{"compound": "baddeleyite-type HfO₂", "system": "Fe atom occupying a Hf lattice site, charge -2, spin 2, about C1 symmetry, nucleus: O with 2 Hf at 1.96 to 2.05 Å and 1 Fe at 2.09 Å, 2.09 Å from the atom with the most spin", "method": "HSE06", "¹⁷O A-tensor eigenvalue of smallest magnitude [MHz]": -8.51, "¹⁷O A-tensor eigenvalue of intermediate magnitude [MHz]": -9.44, "largest-magnitude principal value of the ¹⁷O hyperfine tensor [MHz]": -14.5, "core spin-polarisation contribution to A_iso(¹⁷O) [MHz]": 1.01}
{"compound": "alpha-quartz SiO2", "space_group": "P3221", "system": "Sn on Si's site, charge -1, spin 1/2, about C1 symmetry, nucleus: O with 1 Si at 1.59 Å and 1 Sn at 2.07 Å, 2.07 Å from the atom with the most spin", "method": "HSE06", "remark": "a lower, rearranged state exists", "¹⁷O A-tensor eigenvalue of smallest magnitude [MHz]": -85.4, "¹⁷O A-tensor eigenvalue of intermediate magnitude [MHz]": -85.7, "largest-magnitude principal value of the ¹⁷O hyperfine tensor [MHz]": -180, "core spin-polarisation contribution to A_iso(¹⁷O) [MHz]": 24.9}